Calculated properties

Sr₂TiO₄:Zr (Ruddlesden-Popper structure, 1 Zr in place of Ti per 4 f.u.), zero-stress P4/m geometry, axes as in the high-symmetry RP parent cell, a ≤ b by DFT-PBEsol (remark: the same calculation in r2SCAN+rVV10 missed its lab check) → soft-mode frequency along the a axis 61 cm-1, soft-mode frequency along the b axis 61 cm-1, soft phonon frequency for polarization along c 213 cm-1, soft-mode share of the a-axis lattice permittivity 0.27, soft-mode fraction of the ionic dielectric tensor component ε_ion,bb 0.27, soft-mode fraction of the ionic dielectric constant along c 0.27
perovskite-type LaYO₃, SG Pnma, σ_ij = 0, pseudocubic a ≤ b ≤ c by r²SCAN+rVV10 (remark: this method missed its lab check) → soft-mode frequency along the a axis 77 cm-1, soft-mode frequency along the b axis 77 cm-1, soft phonon frequency for polarization along c 67 cm-1, soft-mode share of the a-axis lattice permittivity 0.10, soft-mode fraction of the ionic dielectric tensor component ε_ion,bb 0.10, soft-mode fraction of the ionic dielectric constant along c 0.80
rutile-type TiO₂–SnO₂ superlattice with (001) interfaces, 1 and 1 cation planes in turn, stress-free, space group Cmm2, the ideal rutile cell's axes a ≤ b by DFT-PBEsol (remark: the same calculation in r2SCAN+rVV10 missed its lab check; undoped rutile TiO2 comes out much too soft) → soft-mode frequency along the a axis 231 cm-1, soft-mode frequency along the b axis 231 cm-1, soft phonon frequency for polarization along c 140 cm-1, soft-mode share of the a-axis lattice permittivity 0.33, soft-mode fraction of the ionic dielectric tensor component ε_ion,bb 0.33, soft-mode fraction of the ionic dielectric constant along c 0.43
rutile-type TiO₂–SnO₂ superlattice with (100) interfaces, stress-free P2 phase, 5/1 cation-plane repeat, a, b, c directions of ideal rutile by DFT-PBEsol (remark: the same calculation in r2SCAN+rVV10 missed its lab check; the rutile cell can't hold a distortion that may lower it; functionals disagree on whether it's polar; the cell is polar, so this may be a frozen ferroelectric's response; undoped rutile TiO2 comes out much too soft) → soft-mode frequency along the a axis 181 cm-1, soft-mode frequency along the b axis 153 cm-1, soft phonon frequency for polarization along c 88 cm-1, soft-mode share of the a-axis lattice permittivity 0.20, soft-mode fraction of the ionic dielectric tensor component ε_ion,bb 0.37, soft-mode fraction of the ionic dielectric constant along c 0.58
anatase TiO2 with 1 Si for Ti in 8 formula units, (101) film at -2% biaxial strain, space group Cm, the ideal anatase cell's axes by r²SCAN+rVV10 (remark: this method missed its lab check; r2SCAN+rVV10 missed a lab check of how strain shifts anatase's soft mode) → soft-mode frequency along the a axis 171 cm-1, soft-mode frequency along the b axis 292 cm-1, soft phonon frequency for polarization along c 376 cm-1, soft-mode share of the a-axis lattice permittivity 0.13, soft-mode fraction of the ionic dielectric tensor component ε_ion,bb 0.26, soft-mode fraction of the ionic dielectric constant along c 0.23
perovskite-type SrTiO₃, (110) film clamped to the lattice of SrRuO3, space group Cc, pseudocubic axes a ≤ b by DFT (LDA) (remark: the same calculation in r2SCAN+rVV10 missed its lab check; functionals disagree on how polar it is; the cell is polar, so this may be a frozen ferroelectric's response; r2SCAN+rVV10 missed a lab check of how strain shifts anatase's soft mode; omits the quantum motion that keeps real SrTiO3 non-polar) → soft-mode frequency along the a axis 35 cm-1, soft-mode frequency along the b axis 35 cm-1, soft phonon frequency for polarization along c 35 cm-1, soft-mode share of the a-axis lattice permittivity 0.12, soft-mode fraction of the ionic dielectric tensor component ε_ion,bb 0.12, soft-mode fraction of the ionic dielectric constant along c 0.25
Be-doped rock-salt MgO (2 Be replacing Mg in 16 formula units), -2% biaxially strained (111) film modeled by one SQS, P1 space group, pseudocubic axes ordered a ≤ b ≤ c by DFT (LDA) (remark: the same calculation in r2SCAN+rVV10 missed its lab check; r2SCAN+rVV10 missed a lab check of how strain shifts anatase's soft mode) → soft-mode frequency along the a axis 403 cm-1, soft-mode frequency along the b axis 490 cm-1, soft phonon frequency for polarization along c 411 cm-1, soft-mode share of the a-axis lattice permittivity 0.12, soft-mode fraction of the ionic dielectric tensor component ε_ion,bb 0.10, soft-mode fraction of the ionic dielectric constant along c 0.13
Ruddlesden-Popper-type Sr₃Zr₂O₇, (001) film at 0% biaxial strain, space group Cmc21, the ideal Ruddlesden-Popper cell's axes a ≤ b by DFT-PBEsol (remark: the same calculation in r2SCAN+rVV10 missed its lab check; r2SCAN+rVV10 missed a lab check of how strain shifts anatase's soft mode) → soft-mode frequency along the a axis 133 cm-1, soft-mode frequency along the b axis 133 cm-1, soft phonon frequency for polarization along c 152 cm-1, soft-mode share of the a-axis lattice permittivity 0.20, soft-mode fraction of the ionic dielectric tensor component ε_ion,bb 0.20, soft-mode fraction of the ionic dielectric constant along c 0.16
Al-doped rutile TiO₂ with 4 Al replacing Ti and 2 O vacancies per 12 formula units, one quasi-random cell, stress-free, space group Pm, the ideal rutile cell's axes a ≤ b by DFT (LDA) (remark: the same calculation in r2SCAN+rVV10 missed its lab check; undoped rutile TiO2 comes out much too soft) → soft-mode frequency along the a axis 69 cm-1, soft-mode frequency along the b axis 69 cm-1, soft phonon frequency for polarization along c 334 cm-1, soft-mode share of the a-axis lattice permittivity 0.18, soft-mode fraction of the ionic dielectric tensor component ε_ion,bb 0.18, soft-mode fraction of the ionic dielectric constant along c 0.26
anatase TiO2 with 2 Nd for Ti and 1 O vacancy in 8 formula units, lowest arrangement found, stress-free, space group P1, the ideal anatase cell's axes a ≤ b by r²SCAN+rVV10 (remark: this method missed its lab check; the anatase cell is probably only metastable; the anatase cell is partly reconstructed) → soft-mode frequency along the a axis 220 cm-1, soft-mode frequency along the b axis 63 cm-1, soft phonon frequency for polarization along c 587 cm-1, soft-mode share of the a-axis lattice permittivity 0.14, soft-mode fraction of the ionic dielectric tensor component ε_ion,bb 0.11, soft-mode fraction of the ionic dielectric constant along c 0.14
Ruddlesden-Popper-type Ca₂HfO₄, Pbca, epitaxial (001) film, biaxial strain +2%, axes a ≤ b referred to the ideal Ruddlesden-Popper cell by r²SCAN+rVV10 (remark: this method missed its lab check; r2SCAN+rVV10 missed a lab check of how strain shifts anatase's soft mode) → soft-mode frequency along the a axis 207 cm-1, soft-mode frequency along the b axis 207 cm-1, soft phonon frequency for polarization along c 182 cm-1, soft-mode share of the a-axis lattice permittivity 0.12, soft-mode fraction of the ionic dielectric tensor component ε_ion,bb 0.12, soft-mode fraction of the ionic dielectric constant along c 0.19
TiO₂ (anatase, 8 f.u.) with 4 of the O sites occupied by F and 1 of the Ti sites vacant, space group P2, fully optimized lattice, most stable atomic arrangement found, axes referred to ideal anatase with a ≤ b by r²SCAN+rVV10 (remark: this method missed its lab check) → soft-mode frequency along the a axis 75 cm-1, soft-mode frequency along the b axis 75 cm-1, soft phonon frequency for polarization along c 351 cm-1, soft-mode share of the a-axis lattice permittivity 0.10, soft-mode fraction of the ionic dielectric tensor component ε_ion,bb 0.10, soft-mode fraction of the ionic dielectric constant along c 0.13
anatase-phase TiO₂ with 2 Pb substituted for Ti and 2 O atoms removed in a cell of 8 formula units, most stable configuration found, cell and ions fully relaxed, P1̄ symmetry, ideal anatase axes (a ≤ b) by DFT (LDA) (remark: the same calculation in r2SCAN+rVV10 missed its lab check; the anatase cell is probably only metastable) → soft-mode frequency along the a axis 187 cm-1, soft-mode frequency along the b axis 80 cm-1, soft phonon frequency for polarization along c 102 cm-1, soft-mode share of the a-axis lattice permittivity 0.13, soft-mode fraction of the ionic dielectric tensor component ε_ion,bb 0.24, soft-mode fraction of the ionic dielectric constant along c 0.16
Sr/F co-substituted anatase TiO₂ with 1 Sr on the Ti sublattice and 2 F on the O sublattice per 8 f.u., most stable configuration found, cell and ions fully relaxed, P4̄2m symmetry, ideal anatase axes (a ≤ b) by DFT-PBEsol (remark: the same calculation in r2SCAN+rVV10 missed its lab check) → soft-mode frequency along the a axis 185 cm-1, soft-mode frequency along the b axis 185 cm-1, soft phonon frequency for polarization along c 250 cm-1, soft-mode share of the a-axis lattice permittivity 0.27, soft-mode fraction of the ionic dielectric tensor component ε_ion,bb 0.27, soft-mode fraction of the ionic dielectric constant along c 0.20
SrTiO₃ (perovskite, 4 f.u. cell, 1 Ba in place of Sr), (111) film at 0% biaxial strain, space group Pm, pseudocubic axes a ≤ b ≤ c by r²SCAN+rVV10 (remark: this method missed its lab check; for one orientation of the dopants; the cell is polar, so this may be a frozen ferroelectric's response; r2SCAN+rVV10 missed a lab check of how strain shifts anatase's soft mode; omits the quantum motion that keeps real SrTiO3 non-polar) → soft-mode frequency along the a axis 89 cm-1, soft-mode frequency along the b axis 98 cm-1, soft phonon frequency for polarization along c 98 cm-1, soft-mode share of the a-axis lattice permittivity 0.81, soft-mode fraction of the ionic dielectric tensor component ε_ion,bb 0.24, soft-mode fraction of the ionic dielectric constant along c 0.24
Ruddlesden-Popper-type Sr₂TiO₄, zero-stress I4/mmm geometry, axes as in the high-symmetry RP parent cell, a ≤ b by DFT-PBEsol (remark: the same calculation in r2SCAN+rVV10 missed its lab check) → soft-mode frequency along the a axis 125 cm-1, soft-mode frequency along the b axis 125 cm-1, soft phonon frequency for polarization along c 212 cm-1, soft-mode share of the a-axis lattice permittivity 0.80, soft-mode fraction of the ionic dielectric tensor component ε_ion,bb 0.80, soft-mode fraction of the ionic dielectric constant along c 0.32
perovskite-type CaZrO₃, (001) film at +3% biaxial strain, space group Cc, pseudocubic axes a ≤ b by DFT-PBEsol (remark: the same calculation in r2SCAN+rVV10 missed its lab check; r2SCAN+rVV10 missed a lab check of how strain shifts anatase's soft mode) → soft-mode frequency along the a axis 179 cm-1, soft-mode frequency along the b axis 179 cm-1, soft phonon frequency for polarization along c 246 cm-1, soft-mode share of the a-axis lattice permittivity 0.12, soft-mode fraction of the ionic dielectric tensor component ε_ion,bb 0.11, soft-mode fraction of the ionic dielectric constant along c 0.32
anatase TiO2 with 1 Sc for Ti and 1 V for Ti in 16 formula units, lowest arrangement found, stress-free, space group P1, the ideal anatase cell's axes a ≤ b by DFT (LDA) (remark: the same calculation in r2SCAN+rVV10 missed its lab check; the cell is polar, so this may be a frozen ferroelectric's response) → soft-mode frequency along the a axis 254 cm-1, soft-mode frequency along the b axis 252 cm-1, soft phonon frequency for polarization along c 332 cm-1, soft-mode share of the a-axis lattice permittivity 0.37, soft-mode fraction of the ionic dielectric tensor component ε_ion,bb 0.34, soft-mode fraction of the ionic dielectric constant along c 0.16
perovskite-type LaScO₃, (111) film at 0% biaxial strain, space group Pnma, pseudocubic axes a ≤ b ≤ c by r²SCAN+rVV10 (remark: this method missed its lab check; functionals give different space groups; r2SCAN+rVV10 missed a lab check of how strain shifts anatase's soft mode) → soft-mode frequency along the a axis 139 cm-1, soft-mode frequency along the b axis 159 cm-1, soft phonon frequency for polarization along c 159 cm-1, soft-mode share of the a-axis lattice permittivity 0.59, soft-mode fraction of the ionic dielectric tensor component ε_ion,bb 0.28, soft-mode fraction of the ionic dielectric constant along c 0.28
perovskite-type YScO₃, SG Pnma, σ_ij = 0, pseudocubic a ≤ b ≤ c by DFT (LDA) (remark: the same calculation in r2SCAN+rVV10 missed its lab check) → soft-mode frequency along the a axis 191 cm-1, soft-mode frequency along the b axis 191 cm-1, soft phonon frequency for polarization along c 126 cm-1, soft-mode share of the a-axis lattice permittivity 0.27, soft-mode fraction of the ionic dielectric tensor component ε_ion,bb 0.27, soft-mode fraction of the ionic dielectric constant along c 0.66
rutile-phase TiO₂, (110) film strained 25% of the way to the lattice of RuO2, space group Cmmm, the ideal rutile cell's axes a ≤ b by DFT (LDA) (remark: the same calculation in r2SCAN+rVV10 missed its lab check; functionals disagree on whether it's polar; r2SCAN+rVV10 missed a lab check of how strain shifts anatase's soft mode; undoped rutile TiO2 comes out much too soft) → soft-mode frequency along the a axis 112 cm-1, soft-mode frequency along the b axis 112 cm-1, soft phonon frequency for polarization along c 75 cm-1, soft-mode share of the a-axis lattice permittivity 0.56, soft-mode fraction of the ionic dielectric tensor component ε_ion,bb 0.56, soft-mode fraction of the ionic dielectric constant along c 0.27
perovskite-type CaTiO₃, P21/c film in (111) orientation, strained -2% along both in-plane directions, a ≤ b ≤ c in the pseudocubic basis by r²SCAN+rVV10 (remark: this method missed its lab check; r2SCAN+rVV10 missed a lab check of how strain shifts anatase's soft mode) → soft-mode frequency along the a axis 103 cm-1, soft-mode frequency along the b axis 103 cm-1, soft phonon frequency for polarization along c 103 cm-1, soft-mode share of the a-axis lattice permittivity 0.22, soft-mode fraction of the ionic dielectric tensor component ε_ion,bb 0.24, soft-mode fraction of the ionic dielectric constant along c 0.24
Y/Cl co-substituted anatase TiO₂ with 1 Y on the Ti sublattice and 1 Cl on the O sublattice per 8 f.u., lowest-energy configuration found, zero stress, space group Cm, ideal anatase axes with a ≤ b by r²SCAN+rVV10 (remark: this method missed its lab check; functionals give different space groups; the cell is polar, so this may be a frozen ferroelectric's response) → soft-mode frequency along the a axis 30 cm-1, soft-mode frequency along the b axis 142 cm-1, soft phonon frequency for polarization along c 336 cm-1, soft-mode share of the a-axis lattice permittivity 0.63, soft-mode fraction of the ionic dielectric tensor component ε_ion,bb 0.16, soft-mode fraction of the ionic dielectric constant along c 0.19
rutile-phase TiO₂, (100) film strained 25% of the way to the lattice of IrO2, space group P42/mnm, the ideal rutile cell's axes by DFT (LDA) (remark: the same calculation in r2SCAN+rVV10 missed its lab check; functionals disagree on whether it's polar; r2SCAN+rVV10 missed a lab check of how strain shifts anatase's soft mode; undoped rutile TiO2 comes out much too soft) → soft-mode frequency along the a axis 110 cm-1, soft-mode frequency along the b axis 109 cm-1, soft phonon frequency for polarization along c 59 cm-1, soft-mode share of the a-axis lattice permittivity 0.98, soft-mode fraction of the ionic dielectric tensor component ε_ion,bb 0.98, soft-mode fraction of the ionic dielectric constant along c 1